First-principles data

## O5V2 [#62], bromine replacing oxygen
the study of a defect in HSE06 (with r²SCAN+rVV10's lattice and size correction) results
defect's donor level by HSE06, below the conduction-band bottom: 1.37 eV
defect's deepest level by HSE06, from the nearer band edge: 1.37 eV

## CsF4IO [#62], chlorine replacing oxygen
the study of a defect in HSE06 (with r²SCAN's lattice and size correction) results
defect's donor level by HSE06, below the conduction-band bottom: 3.86 eV
defect's acceptor level by HSE06, above the valence-band top: 3.45 eV
defect's deepest level by HSE06, from the nearer band edge: 3.33 eV

## CdSiN2 [Pna21], Ge on Cd's site
the study of a defect in HSE06 (with r²SCAN's lattice and size correction) results
defect's donor level by HSE06, below the conduction-band bottom: 0.89 eV
defect's deepest level by HSE06, from the nearer band edge: 0.89 eV

## Mg6SSe5 [#12], bromine replacing selenium
a hydrogen-like model (on r²SCAN's band mass) results
remark: a hydrogen-like estimate
defect's donor level by HSE06, below the conduction-band bottom: 0.01 eV
defect's deepest level by HSE06, from the nearer band edge: 0.01 eV

## MgZn7Se8 [F-43m], C on Zn's site
the study of a defect in HSE06 (with r²SCAN's lattice and size correction) results
defect's donor level by HSE06, below the conduction-band bottom: 0.76 eV
defect's acceptor level by HSE06, above the valence-band top: 1.91 eV
defect's deepest level by HSE06, from the nearer band edge: 0.76 eV

## Bi3O7V [#2], gold at an interstitial site
the study of a defect in HSE06 (with r²SCAN's lattice and size correction) results
defect's donor level by HSE06, below the conduction-band bottom: 1.45 eV
defect's acceptor level by HSE06, above the valence-band top: 2.52 eV
defect's deepest level by HSE06, from the nearer band edge: 1.45 eV

## X2-Lu2O5Si [#15], arsenic replacing silicon
the study of a defect in HSE06 (with r²SCAN's lattice and size correction) results
defect's donor level by HSE06, below the conduction-band bottom: 2.17 eV
defect's acceptor level by HSE06, above the valence-band top: 4.06 eV
defect's deepest level by HSE06, from the nearer band edge: 2.17 eV

## AlCdSbSe [#160], boron replacing cadmium
a hydrogen-like model (on r²SCAN's band mass) results
remark: a hydrogen-like estimate
defect's donor level by HSE06, below the conduction-band bottom: 0.02 eV
defect's deepest level by HSE06, from the nearer band edge: 0.02 eV

## ordered In0.75Al0.25As [#215], sulfur replacing arsenic
a hydrogen-like model (on r²SCAN+rVV10's band mass) results
remark: a hydrogen-like estimate
defect's donor level by HSE06, below the conduction-band bottom: 0.01 eV
defect's deepest level by HSE06, from the nearer band edge: 0.01 eV

## AgCu3In4Te8 [#1], chlorine at an interstitial site
the study of a defect in HSE06 (with r²SCAN+rVV10's lattice and size correction) results
defect's donor level by HSE06, below the conduction-band bottom: 0.73 eV
defect's acceptor level by HSE06, above the valence-band top: 0.35 eV
defect's deepest level by HSE06, from the nearer band edge: 0.35 eV

## O3Sn2Sr [#54], gallium replacing tin
the study of a defect in HSE06 (with r²SCAN+rVV10's lattice and size correction) results
defect's donor level by HSE06, below the conduction-band bottom: 1.67 eV
defect's acceptor level by HSE06, above the valence-band top: 1.91 eV
defect's deepest level by HSE06, from the nearer band edge: 1.10 eV

## ordered AlSb0.25As0.75 [#215], chlorine replacing antimony
the study of a defect in HSE06 (with r²SCAN+rVV10's lattice and size correction) results
defect's donor level by HSE06, below the conduction-band bottom: 0.04 eV
defect's deepest level by HSE06, from the nearer band edge: 0.15 eV

## InGaAsP [R3m], Ta on In's site
the study of a defect in HSE06 (with r²SCAN+rVV10's lattice and size correction) results
defect's donor level by HSE06, below the conduction-band bottom: 0.06 eV
defect's deepest level by HSE06, from the nearer band edge: 0.29 eV

## Be3Te4Zn [#215], indium replacing beryllium
the study of a defect in HSE06 (with r²SCAN's lattice and size correction) results
defect's donor level by HSE06, below the conduction-band bottom: 0.58 eV
defect's acceptor level by HSE06, above the valence-band top: 2.17 eV
defect's deepest level by HSE06, from the nearer band edge: 0.58 eV

## ordered AlSb0.5P0.5 [#122], nickel at an interstitial site
the study of a defect in HSE06 (with r²SCAN's lattice and size correction) results
defect's donor level by HSE06, below the conduction-band bottom: 1.11 eV
defect's deepest level by HSE06, from the nearer band edge: 0.72 eV

## ordered In0.25Al0.75P [#215], silicon replacing phosphorus
the study of a defect in HSE06 (in r²SCAN's lattice) results
defect's donor level by HSE06, below the conduction-band bottom: 2.21 eV
defect's acceptor level by HSE06, above the valence-band top: 0.72 eV
defect's deepest level by HSE06, from the nearer band edge: 0.72 eV

## Bi7O18Ta3 [#1], vanadium replacing bismuth
the study of a defect in HSE06 (with r²SCAN's lattice and size correction) results
defect's donor level by HSE06, below the conduction-band bottom: 1.68 eV
defect's acceptor level by HSE06, above the valence-band top: 2.74 eV
defect's deepest level by HSE06, from the nearer band edge: 1.73 eV

## ScGa7N8 [Cm], Mo on Ga's site
the study of a defect in HSE06 (with r²SCAN's lattice and size correction) results
defect's donor level by HSE06, below the conduction-band bottom: 0.07 eV
defect's deepest level by HSE06, from the nearer band edge: 1.68 eV

## monoclinic ZrO2 [P21/c], interstitial O
the study of a defect in HSE06 (with r²SCAN's lattice and size correction) results
defect's donor level by HSE06, below the conduction-band bottom: 4.26 eV
defect's acceptor level by HSE06, above the valence-band top: 2.50 eV
defect's deepest level by HSE06, from the nearer band edge: 2.50 eV

## ordered InSb0.75As0.25 [#215], gallium at an interstitial site
a hydrogen-like model (on r²SCAN+rVV10's band mass) results
remark: a hydrogen-like estimate
defect's donor level by HSE06, below the conduction-band bottom: 0.00 eV
defect's deepest level by HSE06, from the nearer band edge: 0.00 eV

## Bi4Sb2S9 [C2/c], S vacancy
the study of a defect in HSE06 (with r²SCAN+rVV10's lattice and size correction) results
defect's donor level by HSE06, below the conduction-band bottom: 0.95 eV
defect's deepest level by HSE06, from the nearer band edge: 0.95 eV

## orthorhombic inverse perovskite OSiSr3, phosphorus replacing silicon
a hydrogen-like model (on r²SCAN+rVV10's band mass) results
remark: a hydrogen-like estimate
defect's donor level by HSE06, below the conduction-band bottom: 0.00 eV
defect's deepest level by HSE06, from the nearer band edge: 0.00 eV

## ordered MgSe0.75S0.25 [#160], silver replacing magnesium
the study of a defect in HSE06 (with r²SCAN+rVV10's lattice and size correction) results
defect's donor level by HSE06, below the conduction-band bottom: 3.38 eV
defect's acceptor level by HSE06, above the valence-band top: 1.08 eV
defect's deepest level by HSE06, from the nearer band edge: 1.08 eV

## BiS3Sb [#62], tin replacing bismuth
the study of a defect in HSE06 (with r²SCAN+rVV10's lattice and size correction) results
defect's donor level by HSE06, below the conduction-band bottom: 0.92 eV
defect's acceptor level by HSE06, above the valence-band top: 0.84 eV
defect's deepest level by HSE06, from the nearer band edge: 0.84 eV